HCl adsorbed at the bare (001) face of monoclinic ZrO2, coverage 0.93 per nm², reacted: split into Cl (on Zr) and H (on O), 1 Cl-H bond opened
functional: r2SCAN+rVV10
remark: not checked against measurements; the surface is metastable, as it has a lower form
energy change on reactive adsorption of the gas-phase molecule (negative if exothermic): -2.91 eV

gaseous Sn(OH)(dmap), name: (1-dimethylamino-2-propoxo)(hydroxo)tin
functional: PBE0-D3(BJ)//ωB97X-D3(BJ)
remark: not checked against measurements
vertical ionization energy: 8.05 eV
AIE: 7.68 eV

C at the Σ13 (510)[001] symmetric tilt grain boundary in fcc Cu, areal solute density 1/0.98 nm⁻²
functional: GGA-PBEsol
remark: the same calculation in r2SCAN missed its lab check
solute binding energy at the most stable site relative to an interstitial site in bulk Cu, negative if bound: -0.98 eV

N on O's site in amorphous InGaZnO4, at an O site originally bonded to Ga at 1.88 Å, Zn at 2.06 Å, Ga at 2.15 Å, In at 2.18 Å, Fermi level at the conduction band minimum, against ½N2 and ½O2
functional: DD-PBE0
remark: a learned potential made the glass; not checked against measurements, and a related check on crystals missed; one site in one model; may include the glass's own relaxation
defect formation energy E^f[X^q] for q = -1: 3.19 eV

N at the coincidence boundary between Mo (110) and TiN (001), one impurity atom per 0.84 nm², near-coincidence match of 12:10 surface cells, in-plane rotation 26.2°, misfit accommodated by straining TiN -1.9% and -4.1%
functional: RPBE
remark: the same calculation in r2SCAN missed its lab check; an idealized interface, with no sites tried inside the TiN; the fracture surfaces are metastable
ΔW_sep per solute atom (Rice-Wang), solute on the TiN fracture surface, negative for embrittlement: 2.65 eV

V_Ga + H near the interface of an amorphous Al2O3 film on amorphous InGaZnO4, 2.2 Å into the a-InGaZnO4 from interface 1
functional: r²SCAN
remark: one site in one model; the glass itself may hold the carrier; the passivant doesn't stay bonded at the defect; includes a wider rearrangement of the stack; an unsure charge correction; its depth differs with its charge; the same calculation in HSE06 missed its lab check
(+4/+2) charge transition level above the VBM of amorphous InGaZnO4: 0.08 eV
(0/-2) charge transition level above the VBM of amorphous InGaZnO4: 0.84 eV

PH3/GaN(0001) with NH2 and NH3 on the top-layer Ga atoms in a 3:1 ratio, not dissociated, surface concentration 0.95E14 cm-2
functional: r2SCAN+rVV10
remark: the slab has an unscreened polarization field
net Bader charge of the adsorbate: 0.00 e
ΔE_vac on adsorption: -0.07 eV

α-cristobalite SiO2(101) with 4.9 single silanols per nm², etch step (*O)3SiH + H2O(g) → (*O)3Si(OH) + H2(g) (H2O replacing H), 1.63 nm² cell
functional: r2SCAN+rVV10
remark: this method missed its lab check on barriers
activation barrier relative to the adsorbed reactants: 1.83 eV
E(TS) − E(separated reactants): 1.10 eV
activation energy of the reverse reaction starting from the adsorbed products: 2.34 eV

Cu5Sn2S7 (C2), r2SCAN structure, axes b < c < a
functional: HSE06 + Boltzmann transport with a constant mean free path
remark: the same calculation in r2SCAN missed its lab check
direction-averaged ordinary low-field Hall coefficient RH at 295 K (negative for electrons): 12.6 ×10⁻¹⁰ m³/C

clean Ru(0001) surface, C atom (bonded to 2 H, O and C; one of 4 alike) of intact adsorbed Si(OEt)4, coverage 0.99 × 10¹⁴ cm⁻²
functional: r2SCAN+rVV10
distance from C to its nearest bonded H neighbour: 1.09 Å
longest C–H bond: 1.10 Å
bond length d(C-O): 1.46 Å
length of the C–C bond: 1.50 Å
height h above the top non-H atom of the adsorbate-free slab: 3.1 Å

a-InZnO (In:Zn = 1:3), H atom (of a hydroxyl; nearest O at 0.972 and 2.11 Å; its O has Zn at 2.12 Å (which has 5 O), Zn at 2.14 Å (4 O), In at 2.25 Å (5 O)) at an O vacancy holding two H (charge +2; as one H on metal and a hydroxyl; the missing O was bonded to 1 In and 3 Zn; nearest metals Zn at 2.0 Å, Zn at 2.3 Å, Zn at 2.4 Å, In at 2.4 Å and Zn at 3.2 Å)
functional: LAK on r2SCAN geometries
remark: such values missed their lab check, which had only other elements; a learned potential made the glass
²H quadrupole coupling constant C_Q: 0.275 MHz
asymmetry parameter of the nuclear quadrupole interaction: 0.04

amorphous multicomponent oxide with In, Ga and Zn cations in a mole ratio of 4:1:1, In atom (bonded to 4 O and 1 H; to 5 O without the defect; 2.23 Å from the defect) at an O vacancy holding one H (charge +1; as H on metal; the missing O was bonded to 3 In and 1 Ga; nearest metals In at 2.1 Å, Ga at 2.2 Å, In at 2.3 Å, In at 2.7 Å and Zn at 3.0 Å)
functional: HSE06 on r2SCAN geometries
remark: such values missed their lab check, which had only other elements; a learned potential made the glass
nuclear quadrupole interaction constant C_Q(¹¹⁵In): 304 MHz

amorphous HfO2 with 6.7 OH per nm², reaction O-[C6H15Si]* + HfCp(NMe2)3 → O-Hf(C5H5)(NMe2)2* + [C6H15Si]NMe2 (HfCp(NMe2)3 = (cyclopentadienyl)tris(dimethylamido)hafnium) at a full inhibitor layer of butyl(dimethylamino)dimethylsilane (bound by SiMe2(nBu)(NMe2) + H* → SiC6H15* + C2H7N; 2.5 per nm²), less one molecule per cell,, 1.19 nm² cell, gas at 10 Pa
functional: transition-state theory on optB88-vdW//r2SCAN+rVV10
remark: not checked against measurements; from a constrained structure, not a true saddle; one patch of a glass that a learned potential made; with estimated vibrations
log10 of the first-order rate constant for reaction of the adsorbed species, in s⁻¹, at 250 °C: -27.4

polar o-ZrO2 with 3.12% of the cations replaced by Ba and 1.56% of the O sites left vacant as compensation, cell relaxed to zero stress, single Zr31BaO63 SQS, lowest-energy polarization inversion path found with no imposed uniformity, 32 f.u.
functional: GGA-PBEsol
remark: not checked against measurements
transition-state energy for polarization switching, relative to the initial polar state: 43.5 meV per formula unit

wurtzite CdSe (P63mc), interstitial Ni
functional: r2SCAN+rVV10 with HSE06 band edges
remark: a lower state may be missing; a further charge may be stable
lower end of the stable charge-state range: 0.00 e

the reaction HCOOH* → COOH* + H* on Mo(110) precovered with 1.7 PhEt per nm², 1.75 nm² cell, PhEt: ethylbenzene
functional: rev-vdW-DF2
remark: not checked against measurements; the search may have missed a lower arrangement of the layer
energy of reaction with all species adsorbed separately: -0.55 eV

gas-phase dissociation GaH2(OMe) → GaH(OMe) + H
functional: r2SCAN-D4//ωB97X-D3(BJ)
remark: not checked against measurements
0 K bond dissociation energy: 3.23 eV

a-InGaO (In:Ga = 2:1), In atom (neighbours O at 2.12, 2.18, 2.23, 2.24 and 2.32 Å; nearest metal Ga at 3.39 Å; 2.28 Å from the defect) at an O vacancy (charge +1; the missing O was bonded to 1 In and 2 Ga; nearest metals Ga at 1.8 Å, Ga at 2.1 Å, In at 2.3 Å, In at 3.1 Å and In at 3.5 Å)
functional: LAK on r2SCAN geometries
remark: not checked against measurements; a learned potential made the glass; it may ionize in a larger cell; the isotropic part lacks core polarization; this form is never the stable one in HSE06
A_iso(¹¹⁵In): 719 MHz
¹¹⁵In HFCC (smallest-magnitude principal component): 697 MHz
¹¹⁵In HFCC (intermediate-magnitude principal component): 701 MHz
principal hyperfine parameter Aii of ¹¹⁵In (largest in magnitude): 758 MHz

gaseous AlH(CF3), name: hydrido(trifluoromethyl)aluminium
functional: PBE0-D3(BJ)//ωB97X-D3(BJ)
remark: not checked against measurements
vertical ionization energy: 8.63 eV
adiabatic ionization energy (rearranged cation): 6.39 eV
electron affinity (vertical): 1.29 eV
electron affinity (adiabatic): 1.73 eV
anion vertical electron detachment energy (VEDE): 2.11 eV

gas-phase reaction SnH3(hmds) → SnH2 + SiMe3(NHSiMe3), hmds: bis(trimethylsilyl)amido
functional: transition-state theory on ωB97M(2)//PBE0-D3(BJ)
remark: not checked against measurements
decadic logarithm of k∞ in s⁻¹ at a temperature of 200 °C: -9.2
decadic logarithm of k∞ in s⁻¹ at a temperature of 300 °C: -5.3
decadic logarithm of k∞ in s⁻¹ at a temperature of 400 °C: -2.6

electron-attachment-induced cleavage of vapor-phase CFCl2I into neutral CFCl2 and the atomic iodine anion
functional: B2GP-PLYP-D3(BJ)//ωB97X-D3(BJ)
remark: not checked against measurements
thermochemical onset at 0 K: -1.10 eV

gaseous Bi(SH)2⁻, singlet, anion of: bis(sulfanyl)bismuth
functional: ωB97X-D3(BJ)
zero-point vibrational energy (ZPVE): 0.496 eV
lowest harmonic wavenumber ν̃_min: 101 cm⁻¹
highest harmonic vibrational frequency: 2733 cm⁻¹

tetragonal (P42/nmc) HfO2 with Sc on 12.5% of the cation sites and compensating vacancies on 3.12% of the O sites, clamped to the polar phase's (001) plane at -2% biaxial strain, in its own lowest orientation, one quasi-random Hf28Sc4O62 cell
functional: r2SCAN+rVV10
remark: the tetragonal cell is distorted, and is tetragonal only on average
volume per cation: 32.38 Å^3
mean in-plane stress (tensile positive): -4.4 GPa

4H-SiC (P63mc), Si on C's site, on the quasi-cubic site of C, net spin 1 μB at charge +1 and 0 μB at charge 0
functional: HSE
ΔQ (+1/0): 0.71 amu^½ Å
largest shift in atomic position between the relaxed +1 and 0 charge states: 0.05 Å

IrAl (Pm-3m), self-supporting film (orientation (110), thickness 1.06 nm), 5-monolayer film, J ∥ [001], 300 K
functional: PBEsol on rescaled r2SCAN geometries
remark: not checked against measurements
ballistic conductance per unit width at E − EF = -0.2 eV: 11.7 G₀/nm
ballistic conductance per unit width at E − EF = -0.1 eV: 11.3 G₀/nm
ballistic conductance per unit width at E − EF = +0.1 eV: 10.0 G₀/nm
ballistic conductance per unit width at E − EF = +0.2 eV: 9.24 G₀/nm

silicon-I, defect pair of a substitutional boron impurity and a substitutional tellurium impurity, lowest-energy configuration for each charge state
functional: HSE
Ω_rel for q = +1 with EF at the valence-band maximum: -3.9 Å^3
V_rel (q = +1, EF = CBM): -6.8 Å^3
biaxial strain coefficient of the formation energy ((001) plane, tensile strain positive) in charge state +1, Fermi energy at the valence-band maximum: 30 meV/%
lowest slope of formation energy vs. tensile strain among defect orientations, uniaxial stress along [110], charge +1, Fermi level at the valence band maximum: 7 meV/%
max. dE_f/dε over orientations (uniaxial stress ∥ [110], tensile ε > 0, q = +1, EF = E_VBM): 22 meV/%

clean W(110) surface, reaction Si(OH)(OtBu)3 → Si(OtBu)3* + OH* (Si(OH)(OtBu)3 = tris(tert-butoxy)(hydroxy)silane), lateral cell area: 1.13 nm²
functional: rev-vdW-DF2//r2SCAN+rVV10
remark: not checked against measurements
reaction energy from the separated reactants to the adsorbed products: -2.13 eV

Li2AgPb (F-43m)
functional: RPBE + Boltzmann transport with electron-phonon scattering
remark: the same calculation in r2SCAN missed its lab check
phonon contribution to the electrical resistivity at 295 K: 17.3 μΩ·cm
electron mean free path λ at 295 K, from the ρλ product and the phonon-limited resistivity: 8.01 nm

wurtzite GaN with La on 33.3% of the cation sites, (0001) film at -1% biaxial strain, one quasi-random Ga32La16N48 cell
functional: DFT-LDA
remark: the same calculation in r2SCAN+rVV10 missed its lab check
high-frequency dielectric constant perpendicular to the c axis: 7.53
optical dielectric constant along the c-axis: 7.56

monoclinic P21/c Hf0.5Zr0.5O2 co-doped with Y (6.25%) and Ta (6.25%) on the cation sublattice, epitaxial constraint: polar phase (001), biaxial strain -2%, orientation of lowest energy for this phase, 1 SQS, Hf14Zr14Y2Ta2O64
functional: r2SCAN+rVV10
density (ρ): 8.199 g/cc
effective frequency of the polar phonons: 361 cm⁻¹

Bi2Ta3S6 (P63/mcm), at the r2SCAN equilibrium geometry
functional: HSE06 + Boltzmann transport with a constant mean free path
remark: not checked against measurements
transverse Lorentz-force magnetoresistance Δρ/ρ (mean over three axes, B × MFP = 100 T nm): 1.4 %
transverse Lorentz-force magnetoresistance Δρ/ρ (mean over three axes, B × MFP = 1000 T nm): 25 %
longitudinal orbital MR (three-axis average, field × mean free path = 100 T nm): 0.15 %
longitudinal orbital MR (three-axis average, field × mean free path = 1000 T nm): 2.3 %

tantalum (Ta) (Im-3m), (320) surface plane, vicinal to (110), no surface reconstruction
functional: RPBE on rescaled PBEsol geometries
remark: not checked against measurements
surface energy per unit area: 2.33 J/m^2
expt.: Ta (bcc, Im-3m): mean surface energy 2.8 J/m²